First-principles data

We ran r²SCAN on Dy1 Pt2 Si1 [Pnma, orthorhombic] and found that its ε_1 at 633 nm is 6.6 and its imaginary part of the relative permittivity at 633 nm is 21.